r2SCAN, from the Fermi surface predicts that Pd5Si3 (Amm2, No. 38) has a mean plasma frequency of 4.51 eV. r2SCAN, from the Fermi surface predicts that Ag3SeS2 (I-4m2, No. 119) has a mean plasma frequency of 4.68 eV. r2SCAN, from the Fermi surface predicts that Ho2ZnIn3 (P3m1) has a mean plasma frequency of 3.10 eV. r2SCAN, from the Fermi surface predicts that AlB2-type LuB2 (P6/mmm, No. 191) has a mean plasma frequency of 5.84 eV. r2SCAN, from the Fermi surface gives AlB2 (P6/mmm, No. 191) a mean plasma frequency of 9.17 eV. r2SCAN, from the Fermi surface gives Sb5Te4 (P-3m1, No. 164) a mean plasma frequency of 4.00 eV. r2SCAN, from the Fermi surface predicts that AuCd2Zn (Fm-3m, No. 225) has a mean plasma frequency of 8.91 eV. r2SCAN+rVV10, from the Fermi surface gives In3Sn (Pm-3m, No. 221) a mean plasma frequency of 9.99 eV. r2SCAN+rVV10, from the Fermi surface predicts that LaOTe2 (Cmcm) has a mean plasma frequency of 6.90 eV. r2SCAN+rVV10, from the Fermi surface predicts that YSe2S (Cmcm, No. 63) has a mean plasma frequency of 7.11 eV. r2SCAN, from the Fermi surface predicts that Ta8MoGa2Sn (Cccm, No. 66) has a mean plasma frequency of 2.93 eV. r2SCAN+rVV10, from the Fermi surface gives YTe3 (P21/m, No. 11) a mean plasma frequency of 2.64 eV. r2SCAN, from the Fermi surface gives Ti3S4 (P-3m1, No. 164) a mean plasma frequency of 2.17 eV. r2SCAN+rVV10, from the Fermi surface gives BiNF (R3m) a mean plasma frequency of 1.81 eV. r2SCAN+rVV10, from the Fermi surface gives ErSi (Pnma, No. 62) a mean plasma frequency of 3.83 eV. r2SCAN, from the Fermi surface gives Sc3Se3S (I4132, No. 214) a mean plasma frequency of 2.70 eV. r2SCAN+rVV10, from the Fermi surface gives GeClF2 (I4/mcm) a mean plasma frequency of 4.19 eV. r2SCAN, from the Fermi surface gives GaGe2 (I41/amd, No. 141) a mean plasma frequency of 4.66 eV. r2SCAN+rVV10, from the Fermi surface gives PtIn (Pm-3m, No. 221) a mean plasma frequency of 8.23 eV. r2SCAN, from the Fermi surface predicts that NbCd4 (I4/mmm, No. 139) has a mean plasma frequency of 5.22 eV. r2SCAN, from the Fermi surface gives WC-type WN a mean plasma frequency of 8.55 eV. r2SCAN+rVV10, from the Fermi surface gives MgHf3S6 (I41/amd, No. 141) a mean plasma frequency of 2.34 eV. r2SCAN, from the Fermi surface predicts that Cu5Si3 (P63/mcm, No. 193) has a mean plasma frequency of 4.53 eV. r2SCAN, from the Fermi surface predicts that GaB2 (P6/mmm, No. 191) has a mean plasma frequency of 11.15 eV.